Computed values

| Crystal | Space group | System | Functional | Remark | Result |
|---|---|---|---|---|---|
| CsGa7 | R-3m | +2% uniaxial strain along [0001] | DFT-PBEsol | - | density of states within about 0.4 eV of the Fermi energy 0.214 states/eV per atom; strain energy per atom 1.910 meV per atom; uniaxial stress (tension positive) 1.524 GPa |
| Al4NbC4 | P-3m1 | - | DFT-PBE | - | density of states within about 0.4 eV of the Fermi energy 0.137 states/eV per atom |
| Ga₆Fe₆Mg | P6/mmm | - | DFT (LDA) | - | density of states within about 0.4 eV of the Fermi energy 0.557 states/eV per atom; spin polarization near E_F -31.74 %; largest single-site spin moment (m_max) 1.856 μ_B |
| Ru₂HfSrGe₂ | Pmn2₁ | -1% uniaxial strain along [010] | AM05 | - | density of states within about 0.4 eV of the Fermi energy 0.600 states/eV per atom |
| tungsten disulphide (WS₂) | Pa3̄ | at 3 GPa | LDA (VWN) | - | density of states within about 0.4 eV of the Fermi energy 1.004 states/eV per atom |
| FePt2Ni9 | P4/mmm | - | DFT-PBE | - | density of states within about 0.4 eV of the Fermi energy 1.276 states/eV per atom; spin polarization near E_F -54.82 %; largest single-site spin moment (m_max) 2.907 μ_B |
| palladium silicide (Pd₂Si) | Pnnm | - | WC | - | density of states within about 0.4 eV of the Fermi energy 0.433 states/eV per atom |
| Nb₂CN | R3̄m | - | DFT-PBEsol | - | density of states within about 0.4 eV of the Fermi energy 0.323 states/eV per atom; energy per atom referenced to the P4/mmm atomic arrangement -26.90 meV per atom |
| WTa₃C₄ | C2/c | - | DFT-PBEsol | - | density of states within about 0.4 eV of the Fermi energy 0.320 states/eV per atom |
| Al₁₂MoWTa₂ | Pmmm | - | DFT-r2SCAN | doubtful | density of states within about 0.4 eV of the Fermi energy 0.349 states/eV per atom |
| ordered Zr₀.₇₅Ti₀.₂₅N | I4/mmm | - | LAK | - | density of states within about 0.4 eV of the Fermi energy 0.389 states/eV per atom |
| W₅Hf₃N₈ | Pmm2 | - | DFT-PBEsol | - | density of states within about 0.4 eV of the Fermi energy 0.263 states/eV per atom |